Computed values

Compound & Case & Method & Remark & Result \\
\hline
amorphous In-Zn-O with In:Zn = 5:1 & O atom (bonded to 4 In at 2.14 to 2.21 Å), non-defective cell, melt-quench realization 5 & LAK on r2SCAN geometries & such values missed their lab check; a learned potential made the glass & quadrupole coupling C_Q of ¹⁷O 2.45 MHz \\
amorphous In-Zn-O with In:Zn = 2:1 & O atom (bonded to 3 In and 1 Zn; 3.05 Å from the defect) at interstitial H (charge -1; as a hydroxyl; nearest metals In at 2.4 Å, In at 2.5 Å, In at 2.6 Å, Zn at 2.6 Å and In at 2.9 Å) & LAK on r2SCAN geometries & such values missed their lab check; a learned potential made the glass; the structure isn't a minimum in HSE06; it may ionize in a larger cell; metals trap two of the electrons, and in HSE06 such forms are almost never as stable as charge +1; includes a lasting rearrangement of the glass & quadrupole coupling C_Q of ¹⁷O 2.39 MHz \\
amorphous Ga-Zn-O with Ga:Zn = 5:1 & O atom (bonded to 2 Ga and 1 Zn; 3.94 Å from the defect) at interstitial H (charge -1; as H on metal; nearest metals Ga at 1.6 Å, Zn at 1.9 Å, Ga at 3.0 Å, Ga at 3.2 Å and Ga at 3.2 Å) & HSE06 on r2SCAN geometries & such values missed their lab check; a learned potential made the glass; usually not the lowest form at this charge & quadrupole coupling C_Q of ¹⁷O -3.01 MHz \\
amorphous In-Ga-O with In:Ga = 1:2 & O atom (bonded to 1 In and 2 Ga at 1.86 to 2.11 Å), non-defective cell, melt-quench realization 6 & LAK on r2SCAN geometries & such values missed their lab check; a learned potential made the glass & quadrupole coupling C_Q of ¹⁷O 5.14 MHz \\
amorphous In-Zn-O with In:Zn = 1:3 & O atom (bonded to 1 In and 2 Zn at 1.91 to 2.05 Å), non-defective cell, melt-quench realization 6 & r2SCAN with semicore states & such values missed their lab check; a learned potential made the glass & quadrupole coupling C_Q of ¹⁷O 4.06 MHz \\
amorphous Ga-Zn oxide (Ga:Zn = 2:1) & O atom (bonded to 2 Ga and 1 Zn; 2.50 Å from the defect) at interstitial H (charge -1; as H on metal; nearest metals Zn at 1.6 Å, Ga at 1.8 Å, Ga at 2.9 Å, Zn at 3.1 Å and Zn at 3.2 Å) & HSE06 on r2SCAN geometries & such values missed their lab check; a learned potential made the glass; usually not the lowest form at this charge & quadrupole coupling C_Q of ¹⁷O 5.93 MHz \\
amorphous Ga-Zn-O with Ga:Zn = 1:1 & O atom (bonded to 1 Ga and 2 Zn; 3.37 Å from the defect) at an O vacancy holding one H (charge +1; as H on metal; the missing O was bonded to 2 Ga and 1 Zn; nearest metals Ga at 1.8 Å, Zn at 2.0 Å, Ga at 2.8 Å, Ga at 3.5 Å and Ga at 3.6 Å) & r2SCAN & such values missed their lab check; a learned potential made the glass & quadrupole coupling C_Q of ¹⁷O -4.84 MHz; field-gradient asymmetry η 0.29 \\
non-crystalline In–Ga–Zn oxide with [In]:[Ga]:[Zn] = 1:1:2 & O atom (bonded to 4 In at 2.07 to 2.47 Å), non-defective cell, melt-quench realization 7 & r2SCAN with semicore states & such values missed their lab check; a learned potential made the glass & quadrupole coupling C_Q of ¹⁷O -4.03 MHz \\